compound	symmetry	functional	mass density [g cm⁻³]	formation energy with respect to competing phases [meV/atom]	E_coh [eV atom⁻¹]
PbCu12Be5Ge6Se24	C2	r2SCAN	5.50	56	3.57